{"formula": "bare W(110)", "case": "one impact of a neutral 35 eV Ar atom, incident along the normal, aimed at a point 0.1 Å from the middle of the widest gap between the top atoms, on a line that passes 1.57 Å from W at the top and 1.73 Å from W at the top, slab at 0 K, depths below the host's highest atom, negative above it", "xc": "r²SCAN molecular dynamics", "remark": "one trajectory, not a mean", "projectile d_NN (t = 37.9 fs) [Å]": 1.71, "projectile d_NN (t = 78.5 fs) [Å]": 2.50, "projectile d_NN (t = 104.1 fs) [Å]": 3.09, "projectile d_NN (t = 127.6 fs) [Å]": 3.91, "projectile d_NN (t = 151 fs) [Å]": 4.71}
{"formula": "tetragonal bismuth oxyselenide (Bi₂O₂Se)", "sg": "I4/mmm", "case": "(101) surface plane, anti-ThCr2Si2-type structure, 18.6 Å slab, relaxed in the 1×1 cell, cut between atomic planes 1.10 Å apart, with Bi outermost on both sides, for the Bi atom 2.18 Å below the outermost atom", "xc": "r2SCAN", "outward relaxation relative to the bulk-terminated position [Å]": 0.22, "magnitude of the lateral shift from the unrelaxed bulk position [Å]": 0.19, "Bader effective charge Q [e]": 1.80, "minimum Bi-O distance [Å]": 2.153}
{"formula": "wz-Al₀.₇₅Sc₀.₂₅N with Si and compensating vacancies on 6.25% and 2.08% of the cation lattice sites, respectively", "case": "(0001) film at -2% biaxial strain, one quasi-random Al32Sc12Si3N48 cell, uniform polarization reversal through the layered hexagonal structure", "xc": "LDA", "remark": "the same calculation in r2SCAN+rVV10 missed its lab check; real films switch at far lower fields", "E_c,int from the path's maximum slope, forward direction [MV/cm]": 32.4, "intrinsic switching field from the maximum slope of the energy path, backward [MV/cm]": 33.7}
{"formula": "bare (001) surface of monoclinic WO₃", "case": "etch step CH2F2(g) → CH2F (on 1 O) + F (on 1 W) (CH2F2 breaking its C-F bond), 1.08 nm² cell", "xc": "rev-vdW-DF2//r²SCAN+rVV10", "remark": "not checked against measurements", "initial-state adsorption energy E_ads (negative values indicate binding) [eV]": -0.47, "E(product) − E(separated reactants) [eV]": -0.45}
{"formula": "clean InP (110)", "case": "neutral Te atom on P's site, 1.47 nm² cell", "xc": "rev-vdW-DF2//r²SCAN+rVV10", "remark": "r2SCAN+rVV10 missed its lab check; may include the trapping of the dopant's carrier", "ΔE_seg from layer 6 to the surface layer, negative when the atom prefers the surface layer [eV]": -1.19, "segregation energy, 6th atomic layer → 2nd atomic layer (negative = favourable) [eV]": -0.45, "E_seg (layer 6 → layer 3), negative if favorable [eV]": -0.34, "E(layer 4) − E(layer 6) [eV]": -0.13}
{"formula": "α-cristobalite SiO₂(101), θ(F) = 4.9 nm⁻²", "case": "ligand transfer F* + ZrCl4 → Cl* + ZrFCl3, which hands Cl to a top Si atom (originally bonded to 3 O and 1 F), 1.63 nm² cell", "xc": "transition-state theory on r²SCAN+rVV10", "remark": "this method missed its lab check on barriers; a higher saddle may lie on the way", "base-10 logarithm of the forward rate per unoccupied site in s⁻¹, from the gas at 1 Torr, 150 °C": -6.6, "base-10 logarithm of the forward rate per unoccupied site in s⁻¹, from the gas at 1 Torr, 250 °C": -5.3, "base-10 logarithm of the forward rate per unoccupied site in s⁻¹, from the gas at 1 Torr, 350 °C": -4.4, "log10 of the rate constant (s⁻¹) from the adsorbed state at 150 °C": 0.1, "log10 of the rate constant (s⁻¹) from the adsorbed state at 250 °C": 2.3, "log10 of the rate constant (s⁻¹) from the adsorbed state at 350 °C": 3.8}
{"formula": "reaction Co(acac)2(g) + 2 SiH3CH3(g) → CoSi2(s) + 2 CH3CCH(g) + C2H4(g) + 2 HCHO(g) + 2 CO(g) + 5 H2(g)", "case": "acac: acetylacetonate", "xc": "ωB97M-V with measured sublimation enthalpies and rev-vdW-DF2's formation energy of the solid", "remark": "this method missed its lab check", "ΔH(298 K) of reaction [eV]": 7.44}
{"formula": "beta-silicon nitride", "case": "Al–vacancy defect pair (Al_{Si}–V_{N}), on the N site with 3 Si neighbours at a mean 1.73 Å, net spin 0 μB at charge +2 and 1 μB at charge +1", "xc": "HISS", "remark": "one charge is never the lowest (negative U); such values missed their lab check", "photoluminescence linewidth at 0 K for recombination of a conduction-band electron with the defect in charge state +2 [eV]": 0.64}